Computed values

4H-SiC, boron–phosphorus complex (B_C–P_Si), 4H phase, 0 charge state, C_3v configuration; PBEsol at r²SCAN's lattice; mean P–C distance (defect P to 3 C neighbours): 1.834 Å; bond length r(B–P) in the defect centre: 1.848 Å